Computed values

Mg3Se2S (Cc, no. 9)
functional: the study of doping limits (r2SCAN+rVV10, against HSE06's band edges)
upper limit of the Fermi level under n-type doping, measured down from the CBM: -0.66 eV
p-type pinning level E_pin − E_VBM: 0.40 eV

CdIn2SnAs4 (I-42m, no. 121)
functional: the study of doping limits (r2SCAN+rVV10, against HSE06's band edges)
upper limit of the Fermi level under n-type doping, measured down from the CBM: -0.55 eV
p-type pinning level E_pin − E_VBM: 0.18 eV

Zn3N2 (Ia-3)
functional: the study of doping limits (r2SCAN, against HSE06's band edges)
upper limit of the Fermi level under n-type doping, measured down from the CBM: -0.91 eV
p-type pinning level E_pin − E_VBM: 0.50 eV

geikielite (MgTiO3)
functional: the study of doping limits (r2SCAN, against HSE06's band edges)
upper limit of the Fermi level under n-type doping, measured down from the CBM: 0.32 eV
p-type pinning level E_pin − E_VBM: 2.06 eV

TlBiO3 (R3c, no. 161)
functional: the study of doping limits (r2SCAN, against HSE06's band edges)
upper limit of the Fermi level under n-type doping, measured down from the CBM: 0.65 eV
p-type pinning level E_pin − E_VBM: 1.12 eV

Ag2MgGeS4 (I-4, no. 82)
functional: the study of doping limits (r2SCAN, against HSE06's band edges)
upper limit of the Fermi level under n-type doping, measured down from the CBM: 0.86 eV
p-type pinning level E_pin − E_VBM: 0.49 eV

Li2CaGeSe4 (I-42m, no. 121)
functional: the study of doping limits (r2SCAN, against HSE06's band edges)
upper limit of the Fermi level under n-type doping, measured down from the CBM: 0.71 eV

Ga4GeSb2Te (I-42m, no. 121)
functional: the study of doping limits (r2SCAN, against HSE06's band edges)
upper limit of the Fermi level under n-type doping, measured down from the CBM: 0.45 eV
p-type pinning level E_pin − E_VBM: -0.05 eV
lower of the n-type and p-type doping limits: -0.05 eV

chalcopyrite MgSnAs2 (I-42d, no. 122)
functional: the study of doping limits (r2SCAN, against HSE06's band edges)
upper limit of the Fermi level under n-type doping, measured down from the CBM: -0.32 eV
p-type pinning level E_pin − E_VBM: 0.37 eV

HgCd4Se5 (R3m, no. 160)
functional: the study of doping limits (r2SCAN, against HSE06's band edges)
upper limit of the Fermi level under n-type doping, measured down from the CBM: -0.64 eV
p-type pinning level E_pin − E_VBM: 0.00 eV

Sb2Te2S (R-3m)
functional: the study of doping limits (r2SCAN+rVV10, against HSE06's band edges)
upper limit of the Fermi level under n-type doping, measured down from the CBM: 0.04 eV
p-type pinning level E_pin − E_VBM: -0.36 eV

In2SnO5 (Cmcm, no. 63)
functional: the study of doping limits (r2SCAN, against HSE06's band edges)
upper limit of the Fermi level under n-type doping, measured down from the CBM: -0.91 eV
p-type pinning level E_pin − E_VBM: 2.10 eV

Al5C3N (P63mc, no. 186)
functional: the study of doping limits (r2SCAN, against HSE06's band edges)
upper limit of the Fermi level under n-type doping, measured down from the CBM: 0.447 eV
p-type pinning level E_pin − E_VBM: 1.20 eV

Ca3GaAs3 (Pnma, no. 62)
functional: the study of doping limits (r2SCAN+rVV10, against HSE06's band edges)
upper limit of the Fermi level under n-type doping, measured down from the CBM: -0.15 eV
p-type pinning level E_pin − E_VBM: -0.30 eV

Sr3GaN3 (P63/m)
functional: the study of doping limits (r2SCAN, against HSE06's band edges)
upper limit of the Fermi level under n-type doping, measured down from the CBM: -1.397 eV
p-type pinning level E_pin − E_VBM: 1.02 eV

BaSnS3 (Pnma)
functional: the study of doping limits (r2SCAN, against HSE06's band edges)
upper limit of the Fermi level under n-type doping, measured down from the CBM: -0.223 eV
p-type pinning level E_pin − E_VBM: 0.38 eV